DFT results

Task: estimate the PBE result for the (001) surface plane of TiO2 (Pnma) (9.0 Å thick film).
Answer: electron affinity (EA) 3.93 eV
Experimentally, TiO2 (rutile, P42/mnm) has an electron affinity of 4 eV.

Q: What does r2SCAN give for the (110) surface of WNi (P4/mmm) (5.6 Å film)?
A: The ⟨dNN⟩ is 2.558 Å, the vertical distance between the film's topmost and bottommost nuclei is 3.641 Å and the minimum distance between any two atoms is 2.531 Å.

Task: estimate the PBEsol result for the (11-20) surface plane of GaAl2PAs2 (P3m1) (7.9 Å thick film).
Answer: electron affinity (EA) 4.30 eV

Task: estimate the HSE06 result for the (010) surface of SnSi5 (Imm2) (5.9 Å film, hydrogen-capped).
Answer: calculated band gap 1.77 eV